Compound	Symmetry	Case	Functional	Remark	Result	measured
triclinic SiO2	P1, no. 1	Cd_Si defect (site 2 of 4), site fraction 1/8	PET-OMat-S (machine-learned potential)	-	substitution energy 9.9 eV	-
cubic Fe3Pt	Pm-3n, no. 223	-	BLYP	-	density of states within about 0.4 eV of the Fermi level 0.799 states/eV per atom; spin polarisation near the Fermi level -59.33 %; largest spin moment on one atom 2.774 μB	Fe3Pt (ordered fcc, Pm-3m): ordered moment 2.7 μB (for Fe)
CsKOs2F12	R-3m	-	r²SCAN	-	formation energy -2.4 eV per atom	-
Cs4La4Bi4SeS	Cmmm	-	HSE06	-	calculated band gap 0.0 eV	-
tetragonal Y5Sc3	P4mm, no. 99	neutral V_Sc defect (next to 6 Sc and 6 Y), 32-atom supercell, Sc-rich conditions	PBEsol	-	formation energy 1.7 eV	-
trigonal LaScNi2Sn2	P-3m1, no. 164	(10-10) surface plane, 11.5 Å slab	HSE06	-	work function 4.6 eV	-
monoclinic CdAl4P4S	Cm, no. 8	-	r2SCAN+D4	-	volume 21 Å³ per atom	-
orthorhombic TlF	Pmmn, no. 59	-	MS1	doubtful: it includes the strain energy of another functional's geometry	formation energy -1.6 eV per atom	TlF (Pbcm): formation enthalpy -325 kJ/mol (298 K)
tetragonal PbSn4SeTe4	I4/mmm, no. 139	(100) surface plane, 8.8 Å slab	PBEsol	-	electron affinity 4.1 eV	-
monoclinic ordered FrAg2CuTe1.5S0.5	Cm, no. 8	-	r²SCAN	-	calculated band gap 1.9 eV	-
monoclinic FeTa2S6	Cm, no. 8	-	HSE06+D3	-	shear modulus (Hill average) 24.14 GPa; Young's modulus (Hill average) 61.19 GPa; Poisson's ratio (Hill average) 0.268	-
Y3PtGa3Sn2	P-62m	-	MACE-MPA-0 (machine-learned potential)	-	lowest optical phonon at the zone centre (negative if imaginary) 49.98 cm⁻¹	-
Sr3MnFeO7	I4mm	F substituting for O (next to 1 Fe and 1 Mn), 1 in 28	PBEsol	doubtful	substitution energy -1.6 eV	-
tetragonal WCoNi2	I-4m2, no. 119	neutral V_Co defect, 32 atoms/cell	r2SCAN-L	-	density of states within about 0.4 eV of the Fermi level 0.763 states/eV per atom	-
triclinic ordered BeSi0.75Ge0.25P0.5Sb0.5As	P1, no. 1	-	PBEsol	-	formation energy -0.1 eV per atom	-
tetragonal MgV2Rh3	P4/mmm, no. 123	-	HSE12	-	density of states within about 0.2 eV of the Fermi level 0.571 states/eV per atom	-
orthorhombic SnGeTe3	Ima2, no. 46	(010) surface plane, 12.6 Å slab	HSE06	doubtful	density of states within about 0.2 eV of the Fermi level 0.235 states/eV per atom	-
cubic Ga4As3N	Pm-3m, no. 221	-	PET-OMat-S (machine-learned potential)	-	volume 17 Å³ per atom	-
orthorhombic ScMo5	Cmmm, no. 65	(010) surface plane, 9.6 Å slab	r2SCAN+SOC	-	surface energy 4.2 J/m²	-
tetragonal TiNb14Al	P4/mmm, no. 123	neutral V_Nb defect (site 3 of 5), 32-atom host supercell, chemical potentials taken from the elemental phases	PBEsol	-	formation energy 3.1 eV	-
hexagonal MgScAu2	P63/mmc, no. 194	-	PET-OMAD-S (machine-learned potential)	-	bulk modulus 105 GPa	-
SnZrO3	R-3	sheet, 3 layers	HSE06	-	electron affinity 2.3 eV	-
cubic TiV2Ru	F-43m, no. 216	(110) surface plane, 6.4 Å slab	LDA	-	density of states within about 0.2 eV of the Fermi level 1.466 states/eV per atom	-
tetragonal Ca2B2SiO7	P-421m, no. 113	(100) surface plane, 3.5 Å slab	HSE06	-	calculated smallest direct gap 5.534 eV	-
V3Rh5	Amm2	neutral Rh vacancy (site 3 of 3), 32-atom cell	r²SCAN	-	mean outward shift of the defect site's first shell of neighbours -0.046 Å; largest shift of a host atom 0.161 Å	-
orthorhombic ordered Cd0.25Hg0.75Se	Pmn21, no. 31	I_Se defect (site 1 of 3), site fraction 1/16	MACE-MPA-0 (machine-learned potential)	-	substitution energy 0.0 eV	-
rhombohedral BaSr2Si3O9	R3m, no. 160	-	r²SCAN	-	electron effective mass 0.44 electron masses	-
monoclinic NaIn2GaI4	P2/m, no. 10	neutral V_I defect (next to 1 Ga, 3 In and 2 Na), 32 atoms/cell	PBEsol	-	calculated widest gap near the Fermi level 0.617 eV; calculated gap between filled and empty levels 0.000 eV	-
VCu5Al2	Pmmm	-	r2SCAN+rVV10	-	density of states within about 0.4 eV of the Fermi level 0.285 states/eV per atom; largest spin moment on one atom 1.946 μB	-
tetragonal FeCo2Pt	I-4m2, no. 119	(100) surface plane, 3.6 Å slab	HISS	doubtful: the run may have ended in a false, metastable or unconverged electronic or spin state	magnetic moment 1.9 μB per atom	-
tetragonal CsNa2CuO2	I4/mmm, no. 139	neutral V_Cu defect, 30-atom host supercell, chemical potentials taken from the elemental phases	N12	doubtful: it includes the strain energy of another functional's geometry	formation energy 1.3 eV	-
FePt2	I4/mmm	(101) surface, 13.2 Å film	EAM (force field)	-	surface energy 2.9 J/m²	-